Formula & Symmetry & System & Method & Remark & Substitution energy [eV] \\
\hline
ordered Sn0.1Ge0.7Si0.2 & #8 & As-for-Ge substitution (As_{Ge}) (site 4 of 7), 1/21 substitution & PET-MAD-S 1.6 (machine-learned potential) & - & 0.43 \\
Hf3Zr2Sn & #25 & Sc-for-Zr substitution (Sc_{Zr}) (site 3 of 3), 1/8 substitution & vdW-DF-cx & doubtful: it includes the strain energy of another functional's geometry & -0.04 \\
SnSSe & #186 & P-for-Se substitution (P_{Se}), (0001) biaxial strain ε_∥ = +0.75% (ordered-cell indexing), 1 of 8 sublattice sites & LDA & doubtful: it includes the strain energy of another functional's geometry & 1.83 \\
MAX-phase Ti2CGe & - & vanadium-for-Ti substitution, 1/16 substitution & PBEsol & doubtful: it includes the strain energy of another functional's geometry & 0.69 \\